the reaction Ru(CH2CHCHCH2)(PhEt)* → Ru(CH2CHCHCH2)* + PhEt* on Ru(0001) precovered with 7.5 O per nm², 1.59 nm² cell, PhEt: ethylbenzene / harmonic transition-state theory on optB88-vdW//rev-vdW-DF2 (remark: the same calculation in rev-vdW-DF2 missed its lab check on clean surfaces' barriers; the saddle is mainly another motion than the bond's breaking; may be too fast, as any rise to the separated fragments isn't counted) / log₁₀ of the reaction probability per gas-surface collision at 300 °C, without blocking by the layer: 0.0
bond-breaking step HCOOH* → HCOO* + hydrogen adatom on molybdenum (321) with a preadsorbed N(CH3)2 density of 3.6 nm⁻², surface cell area 1.11 nm² / harmonic transition-state theory on rev-vdW-DF2 (remark: this method missed its lab check on clean surfaces' barriers; any barrier to entering the layer is left out) / log₁₀ of the reaction probability per gas-surface collision at 300 °C, without blocking by the layer: 0.0
the reaction N2H4* → NH2NH* + H* on Ir(211) precovered with 1.8 CH2CHCH2 per nm², 1.09 nm² cell / harmonic transition-state theory on r²SCAN+rVV10//rev-vdW-DF2 (remark: the same calculation in rev-vdW-DF2 missed its lab check on clean surfaces' barriers; any barrier to entering the layer is left out) / log₁₀ of the reaction probability per gas-surface collision at 300 °C, without blocking by the layer: 0.0
reaction Rh(EtCp)(cod)* → Rh(EtCp)* + cod* on Rh(111) precovered with 5.7 CO per nm², 1.57 nm² cell, cod: 1,5-cyclooctadiene / harmonic transition-state theory on RPBE//rev-vdW-DF2 (remark: the barrier may be too high, as the path starts above the reactants' lowest state; any barrier to entering the layer is left out; DFT didn't follow the whole path; may be too fast, as any rise to the separated fragments isn't counted) / log₁₀ of the reaction probability per gas-surface collision at 300 °C, without blocking by the layer: -26.3